## B2 MgCe (Pm-3m)
DFT-PBE results
bulk elastic modulus: 33 GPa